Computed values

YCuO3 (Pbcm) was studied in r2SCAN (remark: without LO-TO splitting), where its highest-frequency Γ mode without LO–TO splitting equals 711 cm-1.

SrAl2(P2O7)2 (P-1) (at 600 K) was studied in r2SCAN, where its frequency at 50% cumulative lattice thermal conductivity for 100 nm grains equals 145 cm-1 and its frequency at 90% cumulative lattice thermal conductivity for 100 nm grains equals 518 cm-1.

ordered Sn0.5Si0.5F3 (C2/c) (at 300 K) was studied in r2SCAN, where its lattice thermal conductivity (κl) along [100] equals 1.2 W/m-K, its phonon thermal conductivity along b equals 0.83 W/m-K and its lattice part of the thermal conductivity along c equals 1.1 W/m-K.

Within r²SCAN+U, SrMnSeO6 (P312) (at 600 K) is found to have a frequency at 50% cumulative lattice thermal conductivity for 100 nm grains of 99 cm-1 and a frequency at 90% cumulative lattice thermal conductivity for 100 nm grains of 360 cm-1.